DFT results

Compound & Symmetry & Case & Theory & Remark & Result \\
\hline
tetrataenite (NiFe) & - & substitutional niobium on the nickel site (Nb$_{\mathrm{Ni}}$), substitution level 1/16 & MACE-MPA-0 (machine-learned potential) & - & energy of substitution 0.6 eV \\
Sr2Ir4ZnSn3 & P-4m2 & neutral Sr vacancy, 30-atom cell, from the pure elements & HSE & doubtful: it includes the strain energy of another functional's geometry & formation energy 3.8 eV \\
Na$_{3}$LiWO$_{5}$(010) & P$\bar{1}$, #2 & d$_{slab}$ = 11.4 Å & r²SCAN & - & electron affinity 1.0 eV \\
Sc$_{2}$NiAl$_{8}$ & P4/mmm, #123 & - & GGA-PBEsol & - & N(E) within ~0.4 eV of E$_{F}$ 0.330 states/eV per atom \\